DFT results

Within CHGNet 0.3.0 (machine-learned potential), F2Mn2OSr2Te2 (space group I4/mmm) is found to have a lowest zone-center optical phonon frequency (negative if imaginary) of 10.20 cm^-1.